Calculations on zinc-blende gallium bismuthide in F-43m, #216 with LDA yield an average DOS within approximately ±0.2 eV of the Fermi level of 0.080 states/eV per atom, a G_VRH of 24.63 GPa, an isotropic Young's modulus in the Voigt–Reuss–Hill (VRH) scheme of 62.74 GPa, a C11 of 68.90 GPa, a C12 of 34.89 GPa and a C44 of 31.57 GPa.

With rSCAN, we obtain for tetragonal Al₅P₃As₂ in I-4m2, #119 (-0.75% isotropic strain within the (110) plane) an atomic volume of 21.2 Å³/atom.

With PBE, we obtain for tetragonal PbSnSi₆ in P-42m, #111 (keeping the SnGeSi₆ lattice) an average nearest-neighbor distance of 2.399 Å and a mean distance d_avg of the 4 nearest atoms from the Pb site of 2.568 Å.

Calculations on trigonal Zn₃CdS₄ in P3m1, #156 (under uniaxial strain of +2.4% in the [0001] direction) with Stillinger-Weber (force field) yield an atomic volume of 21.2 Å³/atom.

With PBE, we obtain for a freestanding sheet of MoWS₄ a length of lattice vector a of 3.185 Å, a cell parameter along the b axis of 5.518 Å, an average nearest-neighbor distance of 2.414 Å, a thickness t measured between outermost atomic centres of 3.135 Å, a minimum first-shell distance around Mo of 2.415 Å and a longest Mo bond length in the first coordination shell of 2.421 Å.

With PBEsol, we obtain for rhombohedral iron palladium (FePd) in R-3m, #166 an atomic volume of 13.3 Å³/atom.

Calculations on perovskite cesium cadmium fluoride with PBEsol yield an E_f of -2.45 eV/atom.

Calculations on orthorhombic Cu₂TiZr in Amm2, #38 (ε_biax = +1.6% in the (100) plane, all other strains zero) with PBEsol yield an average DOS within approximately ±0.2 eV of the Fermi level of 1.191 states/eV per atom, an average Fermi velocity of 1.927 10⁵ m/s, an energy relative to the unstrained structure of 5.738 meV/atom and an average in-plane normal stress (+ tensile, − compressive) of 4.216 GPa.

Calculations on rhombohedral TaAuLiCl₆ in R3, #146 with MS2 yield an average DOS within approximately ±0.2 eV of the Fermi level of 0.639 states/eV per atom.

When Co (Im-3m) is measured, the saturation moment per atom is 1.41 μB (bcc). With r2SCAN, we obtain for body-centered cubic cobalt a net magnetic moment μ of 1.87 Bohr magnetons per atom.

With revPBE, we obtain for a freestanding sheet of niobium disulfide (NbS₂) an average DOS within approximately ±0.2 eV of the Fermi level of 0.907 states/eV per atom.

With LDA, we obtain for CoRhAs in P-62m a net magnetic moment μ of 0.35 Bohr magnetons per atom.

Calculations on antiperovskite Co3SnC in Pm-3m (+2.4% biaxial strain in the (001) plane, other dimensions held) with r2SCAN yield a net magnetic moment μ of 0.61 Bohr magnetons per atom.

With rev-vdW-DF2, we obtain for monoclinic AlGaBN₃ in Cm, #8 (at a pressure of 16 GPa) (remark: doubtful) an orientationally averaged effective hole mass (harmonic average) of 0.882 m₀.

Calculations on a sheet of GaSe with WC yield an ionization potential (IP) of 5.88 eV.

With PBE, we obtain for trigonal Sn₃GeO₈ in P3m1, #156 an E_f of -1.27 eV/atom.